Task: estimate the r2SCAN meta-GGA result for crystalline Ir3Os/a-ZrO2 (remark: a learned potential made the glass).
Answer: work function of the parted electrode 5.534 eV and unrelaxed work of separation 1.639 J/m²

Q: What does r2SCAN meta-GGA give for crystalline WZrC2 on amorphous ZrO2 with 7 O/nm² between them (remark: a learned potential made the glass)?
A: The work function of the parted electrode is 5.251 eV.

Task: estimate the r2SCAN meta-GGA result for largely disordered W3La on amorphous ZrO2 (remark: a learned potential made the glass).
Answer: work function of the parted electrode 2.885 eV and unrelaxed work of separation 3.996 J/m²

Task: estimate the r2SCAN meta-GGA result for crystalline Ti3Tl/a-ZrO2 (remark: a learned potential made the glass).
Answer: work function of the parted electrode 3.611 eV and unrelaxed work of separation 4.381 J/m²

Task: estimate the r2SCAN meta-GGA result for largely disordered Pb/a-ZrO2 (remark: a learned potential made the glass).
Answer: work function of the parted electrode 3.787 eV and unrelaxed work of separation 0.267 J/m²

Task: estimate the r2SCAN meta-GGA result for Sn3Mo/a-ZrO2 (remark: a learned potential made the glass).
Answer: work function of the parted electrode 4.316 eV and unrelaxed work of separation 0.429 J/m²

Q: What does r2SCAN meta-GGA give for crystalline HfTa/a-Al2O3, interfacial oxygen 7 nm⁻² (remark: a learned potential made the glass)?
A: The work function of the parted electrode is 4.180 eV and the unrelaxed work of separation is 2.130 J/m².

Task: estimate the r2SCAN meta-GGA result for crystalline Mo3ZrC4/a-ZrO2, interfacial oxygen 4.5 nm⁻² (remark: a learned potential made the glass).
Answer: work function of the parted electrode 5.233 eV

Q: What does r2SCAN meta-GGA give for Ti3Fe/a-Al2O3 (remark: a learned potential made the glass)?
A: The work function of the parted electrode is 3.528 eV and the unrelaxed work of separation is 3.614 J/m².

Task: estimate the r2SCAN meta-GGA result for AlLu/a-Al2O3 (remark: a learned potential made the glass).
Answer: work function of the parted electrode 3.065 eV and unrelaxed work of separation 2.749 J/m²

Task: estimate the r2SCAN meta-GGA result for crystalline Nb3Hf/a-ZrO2, interfacial oxygen 7 nm⁻² (remark: a learned potential made the glass).
Answer: work function of the parted electrode 4.274 eV and unrelaxed work of separation 2.568 J/m²

Q: What does r2SCAN meta-GGA give for FeMg/a-Al2O3 (remark: a learned potential made the glass)?
A: The work function of the parted electrode is 3.451 eV and the unrelaxed work of separation is 1.482 J/m².

Q: What does r2SCAN meta-GGA give for crystalline Ta3Tc/a-HfO2, interfacial oxygen 2 nm⁻² (remark: a learned potential made the glass)?
A: The work function of the parted electrode is 4.854 eV and the unrelaxed work of separation is 3.117 J/m².

Task: estimate the r2SCAN meta-GGA result for crystalline CuTa/a-Al2O3, interfacial oxygen 2 nm⁻² (remark: a learned potential made the glass).
Answer: work function of the parted electrode 4.567 eV and unrelaxed work of separation 3.335 J/m²

Q: What does r2SCAN meta-GGA give for largely disordered Re3Y/a-HfO2, interfacial oxygen 2 nm⁻² (remark: a learned potential made the glass)?
A: The work function of the parted electrode is 3.262 eV and the unrelaxed work of separation is 3.826 J/m².

Q: What does r2SCAN meta-GGA give for largely disordered Cd on amorphous HfO2 with 4.5 O/nm² between them (remark: a learned potential made the glass)?
A: The work function of the parted electrode is 4.809 eV.